| Crystal | Symmetry | Functional | Remark | Result |
|---|---|---|---|---|
| IrFe5 | C2/m | PBEsol | doubtful | density of states within about 0.2 eV of the Fermi level 1.501 states/eV per atom |
| CaIn₂ | R-3m, no. 166 | SCAN | - | density of states within about 0.2 eV of the Fermi level 0.372 states/eV per atom; mean Fermi velocity 8.039 10⁵ m/s |
| Fe₆PtPd | Fm-3m, no. 225 | PBEsol+SOC | - | density of states within about 0.2 eV of the Fermi level 1.074 states/eV per atom; largest spin moment on one atom 2.610 μB; largest orbital moment on one atom, in size 0.072 μB |
| AlNb₄Mo₅ | P4/mmm, no. 123 | LDA | - | density of states within about 0.2 eV of the Fermi level 0.865 states/eV per atom |